bromine-modified monoclinic HfO2(-111) (formerly bare, O substituted by 2 Br, 3.1 per nm²), recoil ejection of HfBr from the surface, 27.44 eV outward normal kick, whole HfBr moiety with shared ligands, anchored by 4 Hf-O, 1 Hf-Br and 1 Br-Hf bonds, Hf 2.50 Å below the highest atom, 1.31 nm² cell, 0 K, 1 trajectory
functional: r²SCAN molecular dynamics
ΔE_pot(t = 13.03 fs): 2.05 eV
ΔE_pot(t = 23.35 fs): 4.14 eV
ΔE_pot(t = 36.22 fs): 5.97 eV
ΔE_pot(t = 49.63 fs): 7.43 eV
ΔE_pot(t = 65.52 fs): 9.57 eV
ΔE_pot(t = 81.68 fs): 11.30 eV

surface formed when 6.3 F atoms per nm² are added to clean Ge(100) with p(2×2) dimer buckling, recoil ejection of F from the surface, single recoil event of 5.165 eV, outermost F knocked outward at 0° to the surface normal, 1 F-Ge bond to the substrate, 1.28 nm² supercell at 0 K
functional: r²SCAN molecular dynamics
ΔE_pot(t = 7.84 fs): 1.44 eV
ΔE_pot(t = 17.69 fs): 2.93 eV
ΔE_pot(t = 30.83 fs): 3.74 eV
ΔE_pot(t = 47.7 fs): 4.19 eV
ΔE_pot(t = 67.21 fs): 4.42 eV

amorphous Al2O3 (bare surface), one impact of a neutral 35 eV Ar atom, incidence ⊥ surface, O 0.79 Å off the incident axis at depth 0.6 Å, Al 0.88 Å off it at depth 1.2 Å, slab T = 0 K, depth from the top host atom (+ below, − above)
functional: r²SCAN molecular dynamics
remark: one trajectory, not a mean; a learned potential made the glass
ΔE_pot(t = 42.8 fs): 14.37 eV
ΔE_pot(t = 66.4 fs): 18.25 eV
ΔE_pot(t = 109.7 fs): 16.26 eV
ΔE_pot(t = 130.4 fs): 17.37 eV
ΔE_pot(t = 149.7 fs): 15.75 eV
ΔE_pot(t = 191 fs): 12.70 eV

pristine Mo(110) after an uptake of 3.6 N atoms nm⁻², recoil ejection of MoN from the surface, outward normal recoil on the MoN moiety as a whole, bridging ligands shared with neighbours included, surface coordination 10 Mo-Mo/2 N-Mo, Mo 1.08 Å down from the highest atom, 0.84 nm² surface cell, 0 K, 10.93 eV, one trajectory
functional: r²SCAN molecular dynamics
ΔE_pot(t = 13.41 fs): 1.58 eV
ΔE_pot(t = 26.56 fs): 3.12 eV
ΔE_pot(t = 40.89 fs): 3.84 eV
ΔE_pot(t = 59.49 fs): 5.55 eV
ΔE_pot(t = 78.94 fs): 6.28 eV
ΔE_pot(t = 101.29 fs): 7.60 eV